Simulation summary

| compound | space group | method | result |
|---|---|---|---|
| SnSO4 | P21/c | r²SCAN | electron mass within layers 1.1 m_e; electron density of states mass 1.6 m_e; effective density of conduction states at 300 K 5.2e+19 per cm³; distance to the next conduction band 0.00 eV; hole mass 4.7 m_e; hole mass within layers 6.9 m_e |
| AgBr2Cl6 | C2/c, monoclinic | r²SCAN+rVV10 | electron mass within layers 39 m_e; electron density of states mass 8.5 m_e; effective density of conduction states at 300 K 6.2e+20 per cm³; distance to the next conduction band of its spin 0.00 eV; hole mass 6.6 m_e; hole mass within layers 6.2 m_e |